DFT results

hybrid DFT (HSE06) run on Pb3SnHgTe5 (space group No. 160) finished: formation enthalpy = -0.34 eV/atom
DFT (r2SCAN) run on Sc3Ag3VSe8 (space group No. 166) finished: formation enthalpy = -1.14 eV/atom
rev-vdW-DF2 run on TaSn3Se6Te2 (space group No. 187) finished: formation enthalpy = -0.18 eV/atom
DFT (PBEsol) run on CoCuAgAl3 (space group No. 139) finished: formation enthalpy = -0.30 eV/atom
DFT (r2SCAN) run on MgPd5Zn2 (space group No. 139) finished: formation enthalpy = -0.58 eV/atom
r²SCAN-L run on HMgOF (space group No. 31) (remark: doubtful: it includes the strain energy of another functional's geometry) finished: formation enthalpy = -2.54 eV/atom
DFT (PBEsol) run on Ni7Cd (space group No. 225) finished: formation enthalpy = 0.11 eV/atom
DFT (PBEsol) run on Hf2CTe (space group No. 194) finished: formation enthalpy = -0.94 eV/atom
PET-OMat-S (machine-learned potential) run on NbMo2Si3C6 (space group No. 156) finished: formation enthalpy = 0.10 eV/atom
DFT (r2SCAN) run on U2N2S (space group P-3m1) (remark: doubtful) finished: formation enthalpy = -1.90 eV/atom
DFT (r2SCAN) run on HfSb (space group No. 225) finished: formation enthalpy = -0.40 eV/atom
DFT (PBEsol) run on GdAgS2 (space group No. 109) finished: formation enthalpy = -1.33 eV/atom
PET-OMat-S (machine-learned potential) run on Ba2CoNaN (space group P4/mmm) finished: formation enthalpy = -0.14 eV/atom
DFT (LDA) run on WCo3 (space group No. 123) (remark: doubtful: it includes the strain energy of another functional's geometry) finished: formation enthalpy = 0.07 eV/atom
AM05 run on Ti5Fe4Rh (space group P4/mmm) finished: formation enthalpy = -0.52 eV/atom
MACE-MPA-0 (machine-learned potential) run on Mn5Au (space group No. 65) finished: formation enthalpy = 0.10 eV/atom
DFT (PBEsol) run on WPtCu (space group No. 107) finished: formation enthalpy = 0.07 eV/atom
TM run on Au3CuInBi (space group P3m1) (remark: doubtful: it includes the strain energy of another functional's geometry) finished: formation enthalpy = 0.02 eV/atom
DFT (r2SCAN) run on gallium antimonate (space group No. 13) finished: formation enthalpy = -1.84 eV/atom
DFT (PBEsol) run on CaMoMnP2 (space group No. 119) finished: formation enthalpy = -0.72 eV/atom
PET-OMAD-S (machine-learned potential) run on Ir2RhS8 (space group No. 2) finished: formation enthalpy = -0.47 eV/atom
vdW-DF-C09 run on RbKTe5 (space group No. 8) finished: formation enthalpy = -0.58 eV/atom
AM05 run on CaLaFe4Si4 (space group No. 123) (remark: doubtful: it includes the strain energy of another functional's geometry) finished: formation enthalpy = -0.59 eV/atom
DFT (r2SCAN) run on thorium oxyfluoride (space group No. 59) finished: formation enthalpy = -4.29 eV/atom; vs observed: ThOF2 (phase not stated): formation enthalpy -1669 kJ/mol (298 K)